Calculated properties

- trigonal dititanium carbide(11-20) slab (space group R-3m, No. 166), d_slab = 4.6 Å: DFT (PBE) vacuum work function 3.26 eV